Q: What does GGA-PBEsol give for VNbP (space group P-62m, no. 189)?
A: The lowest optical-branch frequency at the BZ center (negative for an imaginary mode) is 138.3 cm^-1.

Task: estimate the SG4 result for In4NPSb2 (space group I-4, no. 82).
Answer: enthalpy of formation 0.06 eV per atom

Task: estimate the PET-OMAD-S (machine-learned potential) result for ordered ZnGeP1.5As0.5 (space group C2, no. 5).
Answer: bulk modulus B0 77 GPa

Q: What does GGA-PBEsol give for Cu8NiTi3 (space group P-3m1, no. 164)?
A: The cell volume per atom is 12.4 Å3/atom.

Task: estimate the HSE result for InCu2BTe3Se (space group P1, no. 1).
Answer: enthalpy of formation -0.21 eV per atom

Task: estimate the PBEsol+DMFT result for VCo3Al2 (space group P4/mmm) (-2.4% uniaxial strain along [001]).
Answer: largest paramagnetic-state d-shell local moment at long times 0.443 Bohr magnetons, max. instantaneous d moment 1.883 Bohr magnetons and mass enhancement m*/m 1.634

Task: estimate the r²SCAN result for Ag2GeCdCl6 (space group R3, no. 146).
Answer: cell volume per atom 24.3 Å3/atom

Task: estimate the GGA-PBEsol result for In4GaPAs4 (space group Imm2) (-2.4% uniaxial strain along [010], other dimensions held).
Answer: lowest optical-branch frequency at the BZ center (negative for an imaginary mode) 40.88 cm^-1

Task: estimate the rev-vdW-DF2 result for ordered Ga0.25Al0.75As0.25Sb0.75 (space group Amm2, no. 38) (P = 4 GPa).
Answer: calculated Eg 0.00 eV

Q: What does HSE give for Pd2TaP2 (space group P-3m1, no. 164)?
A: The calculated Eg is 0.00 eV.

Task: estimate the GGA-PBEsol result for SnAuSb (space group Pmn21, no. 31).
Answer: enthalpy of formation -0.14 eV per atom

Q: What does GGA-PBEsol give for ordered NaCd0.5Zn1.5Al0.5Ga0.5Se4 (space group P1, no. 1)?
A: The cell volume per atom is 25.2 Å3/atom.